Calculated properties

compound	case	theory	remark	result
P63mc 4H-SiC with 6.25% Zn occupancy of the Si sublattice (3.0×10²¹ cm⁻³)	periodic array of neutral dopants, site beside 4 C (hexagonal), at the undoped r2SCAN lattice, site symmetry 3m, no spin-orbit coupling	TASK on r2SCAN geometries	not checked against measurements; another form is close in energy, and other methods may prefer it; its carriers are neither clearly free nor bound; the valence band edge is ill-defined	computed mean energy of the majority-spin in-gap impurity band above the valence band maximum 0.25 eV; computed lower edge of the majority-spin in-gap impurity band relative to the VBM -0.26 eV; computed majority-spin in-gap impurity band maximum above the valence band edge 0.63 eV; filling fraction of the dopant-induced majority-spin band in the gap 39 %; Zn character of the majority-spin in-gap impurity band 18 %; degree of localisation of the majority-spin in-gap impurity band on the atoms neighbouring Zn 55 %
hexagonal AlN (P63mc) with S substituting for 6.25% of the N atoms (3.0×10²¹ cm⁻³)	periodic array of neutral dopants, at the undoped r2SCAN lattice, no spin-orbit coupling	r²SCAN	not checked against measurements	computed mean energy of the majority-spin in-gap impurity band above the valence band maximum 3.25 eV; computed lower edge of the majority-spin in-gap impurity band relative to the VBM 2.70 eV; computed majority-spin in-gap impurity band maximum above the valence band edge 3.51 eV; filling fraction of the dopant-induced majority-spin band in the gap 100 %; S character of the majority-spin in-gap impurity band 1 %; degree of localisation of the majority-spin in-gap impurity band on the atoms neighbouring S 37 %